Calculated properties

Crystal, Symmetry, Case, Theory, Remark, Result
HfO2, Pca21, "Zr on Hf's site next to Zr on Hf's site, charge -1, spin 1/2, about C1 symmetry", r2SCAN on HSE06 geometries, the electron may be partly the host's own, combined contribution of all hafnium atoms to the net spin magnetisation 0.11 electrons; combined contribution of all oxygen atoms to the net spin magnetisation 0.31 electrons; combined contribution of all zirconium atoms to the net spin magnetisation 0.58 electrons
rutile MgF2, P42/mnm, Bi on Mg's site, r2SCAN with HSE06 band edges, "spin-orbit coupling matters here, and is left out; an unsure finite-size correction; the carriers may be the host's own; a charge may not be stable; the host's gap may be too narrow", trap level Et − Ev (2+/+) 0.60 eV; trap depth Ec − Et (2+/+) 8.86 eV
interstitial O in the near-interface region of the Al2O3/Al0.25Ga0.75N(0001) system, -, "5.4 Å into the Al0.25Ga0.75N from interface 2, the N face, (000-1), of Al0.25Ga0.75N against Al2O3, bonded to 2 Al + 2 Ga at charge +2, bonded to 2 Al + 1 N at charge 0", TASK, one site in one model; includes a wider rearrangement of the stack; the defect moves or rebonds away from this site; the same calculation in HSE06 missed its lab check, thermodynamic charge-state transition energy (+2/0) from the valence band top of Al0.25Ga0.75N 0.97 eV
transition state of the gas-phase reaction HfCpCl3 + cyclo[OSiH2OSiH2OSiH2] → Hf(OSiH2OSiH2OSiH2(cyclo[CHCHCHCHCH]))Cl3, -, singlet path; second reactant: a molecular model of a siloxane ring of three Si; surface modeled: silica, ωB97X-D3(BJ), "another of the model's groups binds in the highest saddle, which may lie too low", Mayer bond order of the incipient Si···C bond 0.33
gas-phase dissociative ionization e⁻ + B(CH2SiMe3)Cl2 → B(CH2SiMe3)Cl + Cl⁺ + 2 e⁻, -, -, CCSD(T)//ωB97X-D3(BJ), not checked against measurements, thermochemical reaction threshold ΔE(0 K) 18.10 eV
"Ge(111), with one H on each top Ge atom", -, "etch step (*Ge)GeCl3 → *GeCl + GeCl2(g) (GeCl2 leaving), 1.25 nm² cell", transition-state theory on r2SCAN+rVV10, this method missed its lab check on barriers, decadic logarithm of the rate coefficient in s⁻¹ for passage over the barrier at 25 °C -6.2; decadic logarithm of the rate coefficient in s⁻¹ for passage over the barrier at 250 °C 2.0; decadic logarithm of the rate coefficient in s⁻¹ for passage over the barrier at 600 °C 6.3
amorphous phase of In-Ga-Zn-O with 2:1:3 cation stoichiometry, -, "O atom (of a hydroxyl; neighbours Ga at 1.88 Å (which has 3 O), Ga at 1.96 Å (5 O); H at 0.987 Å; 0.99 Å from the defect) at interstitial H (charge -1; as a hydroxyl; nearest metals Zn at 2.4 Å, Ga at 2.5 Å, Ga at 2.5 Å, Ga at 2.6 Å and Zn at 3.3 Å)", HSE06 ΔSCF on r2SCAN geometries, "a learned potential made the glass; metals trap two of the electrons, and in HSE06 such forms are almost never as stable as charge +1; includes a lasting rearrangement of the glass; without the cell's charged background, about 0.2 eV higher per unit of positive charge", O 1s BE shift vs. mean O BE of the defect-free film 0.70 eV
reaction AlH2(acac)* → AlH2* + acac* on Al/Cu-terminated θ-CuAl2(101), -, acac: acetylacetonate, RPBE//rev-vdW-DF2, this method puts whole depositions too far uphill, ΔEr (each adsorbed species calculated separately) 0.07 eV
ordered Hf0.5Zr0.5O2, "Pc, monoclinic", "Ti-F pair (Ti_Hf–F_O), ordered alloy, ground-state structure in each charge state", DD-r2SCAN, the supercell may bias an open shell's anisotropy; not checked against measurements, "dE_f/dε for biaxial strain in the (001) plane, tension positive, q = 0 41 meV/%; slope of defect formation energy vs. axial tensile strain, uniaxial stress in the [100] direction, q = 0 15 meV/%"
gas-phase reaction HfCp2Cl2 + Si(NH2)4 → Hf(NH2)Cp2Cl + SiCl(NH2)3, -, second reactant: a molecular model of an amino group; surface modeled: silicon nitride, transition-state theory with Eckart tunneling on r2SCAN-D4//ωB97X-D3(BJ), "not checked against measurements; part of the path wasn't followed, so the barrier may be higher", "log10 k at 100 °C (high-pressure limit, k in cm³ molecule⁻¹ s⁻¹) -28.2; log10 k at 200 °C (high-pressure limit, k in cm³ molecule⁻¹ s⁻¹) -25.5; log10 k at 300 °C (high-pressure limit, k in cm³ molecule⁻¹ s⁻¹) -23.7; log10 k at 400 °C (high-pressure limit, k in cm³ molecule⁻¹ s⁻¹) -22.5"
clean Si0.5Ge0.5(001)-2×1, -, "gain peak (mostly the scissor of BH2 bonded to Si) in the infrared difference spectrum (after less before, reacting groups only, field normal to the surface, 20 cm-1 line width) of the step BH3(g) → BH2* + H* (at the two atoms of one dimer (bare Si and bare Si)), 2.5 nm² cell", r2SCAN+rVV10, the product may have lower forms, harmonic vibrational frequency 1099 1/cm
"decomposition of Si2H6* to SiH3SiH2* + H* on Ru/Si-terminated RuSi(110) in the CsCl structure type, preloaded with 7.2 Cl/nm²", -, periodic surface cell of 0.97 square nanometres, RPBE//rev-vdW-DF2, "not checked against measurements; the surface itself rearranges; the layer rearranges into a higher form than its reference, and a lower one may exist; an adsorbate has partly split", ΔEr (each adsorbed species calculated separately) 0.69 eV
the gas-phase ligand exchange HfF4 + Ga(CH3)3 → Hf(CH3)F3 + Ga(CH3)2F, -, -, collision-limit rate theory on ωB97M-V//ωB97X-D3(BJ), "not checked against measurements; no saddle was found, and the real rate may be far lower", log₁₀ of the upper-bound fraction of reactive collisions at 100 °C (infinite-pressure limit) -10.2; log₁₀ of the upper-bound fraction of reactive collisions at 200 °C (infinite-pressure limit) -7.8; log₁₀ of the upper-bound fraction of reactive collisions at 300 °C (infinite-pressure limit) -6.2; log₁₀ of the upper-bound fraction of reactive collisions at 400 °C (infinite-pressure limit) -5.1
reaction MoH2Cp2(g) + 1/3 NH3(g) → Mo(s) + 1/4 CH2CHCCH(g) + 3 CH3CCH(g) + 1/6 N2(g), -, -, rev-vdW-DF2, "this method missed its lab check, putting depositions too far uphill", "electronic energy of reaction 4.72 eV; free energy change of the reaction at 200 °C, 1 bar of each gas 2.54 eV; free energy change of the reaction at 300 °C, 1 bar of each gas 2.10 eV; free energy change of the reaction at 400 °C, 1 bar of each gas 1.67 eV"
HCOOH* → CHOH* + O* on Ru(0001) precovered with 4.9 C2H5/nm², -, periodic surface cell of 1.02 square nanometres, optB88-vdW//rev-vdW-DF2, "the same calculation in rev-vdW-DF2 missed its lab check on clean surfaces' barriers; the layer rearranges into a higher form than its reference, and a lower one may exist; an adsorbed state may be short-lived; the layer has a lower arrangement that the search missed; the barrier may be too high, as the path starts above the reactants' lowest state; the search may have missed a lower arrangement of the layer", "Ea,rev (from separately adsorbed products) 1.52 eV"
(0001) surface of AlN with 3/4 of the first-layer aluminum atoms bonded to OH and 1/4 to H2O, -, "etch step *Al + *OH + HBr(g) → *Al-Br + H2O(g) (HBr turning OH into H2O), lateral cell size: 1.00 nm²", r2SCAN+rVV10, "not checked against measurements; includes a rearrangement after desorption; other bonds change too; the polar slab has an unscreened field; the surface is metastable, as it has a lower form", E_des of the gaseous product 0.31 eV
SiH2Cl2* → SiHCl2* + H* on Si-terminated C54-TiSi2(111) with 5.9 I/nm² preadsorbed, -, periodic surface cell of 1.36 square nanometres, rev-vdW-DF2, "the layer has a lower arrangement that the search missed; the surface itself rearranges; counts from the reactant's rearranged layer; the top may be too high, as its layer is in a higher form than the reactant's", length of the breaking Si-H bond in the transition state 2.17 Å; magnitude of the imaginary frequency at the transition state in the rigid-slab approximation 465 1/cm; Bader charge on the adsorbate in the transition state (net) -0.84 e; ZPVE correction to the forward barrier height -0.07 eV
unsupported (01-11)-oriented slab of 6 cation layers from the P-3m1 hexagonal polymorph of La2O3, -, "1 oxygen each replaced by 2 chlorine on each side per 55 Å² cell, 2×1 in-plane supercell, Miller indices from a 3.9×3.9×6.1 Å cell", LDA on r2SCAN+rVV10 geometries, not checked against measurements, "surface energy per unit area (mean of both faces, relative to the crystal and free HCl and H2O at 0 K) -0.05 J m-2; energy relative to the bulk hexagonal (P-3m1) phase and free HCl and H2O at 0 K -13.3 meV per cation; energy of the exchange reaction between the bare film and HCl, evolving H2O, per O replaced by 2 Cl (negative if exothermic) -3.081 eV; magnitude of the vacuum potential step across the slab 0.00 eV"
a-InZnO (In:Zn = 1:5), -, "O atom (bonded to 4 Zn; 3.39 Å from the defect) at an O vacancy holding one H (charge +1; as H on metal; the missing O was bonded to 4 Zn; nearest metals Zn at 1.9 Å, Zn at 1.9 Å, Zn at 2.1 Å, Zn at 2.6 Å and Zn at 3.2 Å)", HSE06 on r2SCAN geometries, such values missed their lab check; a learned potential made the glass, ¹⁷O NMR quadrupolar coupling parameter C_Q -2.39 MHz
polar o-phase (Pca21) ZrO2 (111) film with 6 layers of metal ions and vacuum on both sides, -, "polar axis c, 1 OH⁻ on the positive face and 1 H⁺ on the negative face, with 1 Sr for Zr and 1 O vacancy per 46 Å² cell, dopants in the outermost cation layer at the negative face", r2SCAN+rVV10, not checked against measurements; includes a lasting rearrangement of the host, avg. effective CN of Sr 6.6; average Sr bond length 2.508 Å; mean Bader charge qB of strontium 1.64 e; d_min(Sr–V_O) 1.90 Å; average change in bond vectors far from the dopants 0.01 Å
amorphous phase of In-Ga-Zn-O with 1:4:1 cation stoichiometry, -, "O atom (of a hydroxyl; neighbours Ga at 2.08 Å (which has 5 O), Ga at 2.12 Å (5 O), In at 2.28 Å (3 O); H at 0.974 Å; 0.97 Å from the defect) at interstitial H (charge -1; as a hydroxyl; nearest metals Ga at 2.4 Å, Ga at 2.5 Å, In at 2.5 Å, Ga at 3.3 Å and Ga at 3.5 Å)", r²SCAN, "not checked against measurements; a learned potential made the glass; the structure isn't a minimum in HSE06; metals trap two of the electrons, and in HSE06 such forms are almost never as stable as charge +1; includes a lasting rearrangement of the glass; without the cell's charged background, about 0.2 eV higher per unit of positive charge; with the core hole its sign may differ", initial-state ΔBE(O 1s) vs. the O mean in the defect-free film 1.06 eV; change in the atom's initial-state O 1s binding energy on introducing the defect 1.11 eV
1T-hafnium disulphide, "P-3m1, trigonal", Ir at the Hf position (Ir_Hf), HSE06, "spin-orbit coupling matters here, and is left out; less sure for a partly filled d or f shell", trap level Et − Ev (0/−) 0.18 eV; trap depth Ec − Et (0/−) 1.68 eV
"V_O defect in amorphous Sn-Zn oxide, Sn/Zn = 1/2", -, averaged across sites, DD-PBE0, a learned potential made the glass; not checked against measurements; in r2SCAN it would probably ionise first at most sites; a larger cell would probably lower r2SCAN's barrier at most sites, "lowest single-hop vacancy migration barrier, charge 0 1.46 eV"
isolated slab of 6 cation layers cut parallel to the (100) plane of β-Ga2O3 (space group C2/m), -, "indexed on a 12.2 × 3.0 × 5.8 Å cell, 2×1 cell, bare, doped with 1 Si for Ga and 1 N for O per 35 Å² cell, dopants in the outermost cation layer", LDA on r2SCAN+rVV10 geometries, not checked against measurements, solution energy (taking up α-cristobalite and NH3 and giving off β-Ga2O3 and H2O) 2.155 eV per Si; change in vacuum-level offset upon doping (face nearer the dopants minus far face) 0.54 eV